Computed values

Cu3La3Mg3As2P4 (space group Cm, no. 8) / r²SCAN / direction-averaged hole mass mh (harmonic mean): 0.393 m₀ / E_mix (ref. MgLaCuP2 and MgLaCuAs2, both P3m1): 1.838 meV/atom
(100)-oriented Rh2SmB2C surface (space group I4/mmm, no. 139), 3.8 Å thin film / PBEsol+U / work function: 4.0 eV
YRuSi (space group P4/nmm) / PET-OMAD-S (machine-learned potential) / lowest zone-center optical phonon frequency (negative if imaginary): 120.4 cm^-1
ordered In0.5Al0.5P0.625Sb0.375 (space group Pm, no. 6), P_{Sb}[0] center (next to 1 Al and 3 In), 64-atom supercell, elemental reference states / mBEEF (remark: doubtful: it includes the strain energy of another functional's geometry) / E_f: -0.6 eV